Q: What does PBE0-D3(BJ) on r²SCAN+rVV10 geometries give for one H2 molecule in amorphous SnO2 (at one cell's lowest site, centred 2.32 Å from the nearest atom of the undisturbed glass, closest contact H to O 2.01 Å) (remark: not checked against measurements; a learned potential made the glass; for the intact gas, which may also react with the glass)?
A: The solution energy (from the free gas, negative if bound) is 0.22 eV.

Q: What does PBEsol on r²SCAN geometries give for a substitutional Sc impurity at the Ru site (Sc_{Ru}) in ruthenium aluminide in Pm-3m, no. 221 (remark: not checked against measurements)?
A: The solution energy (against bulk Sc and bulk Ru) is 0.37 eV.

Task: estimate the rev-vdW-DF2 on r²SCAN+rVV10 geometries result for one Xe atom in hydrogenated a-Si containing 10 atomic percent hydrogen (represented by H12Si108) (lowest-energy interstitial site of one cell, centre 2.82 Å from the nearest pristine host atom, shortest contact with the host Xe···Si 3.05 Å) (remark: not checked against measurements; a learned potential made the glass).
Answer: solution energy (from the free gas, negative if bound) 1.22 eV

Task: estimate the optB86b-vdW on r²SCAN geometries result for Na on Ni's site in Ni2Al3 in P-3m1 (remark: not checked against measurements).
Answer: solution energy (against bulk Na and bulk Ni) 3.98 eV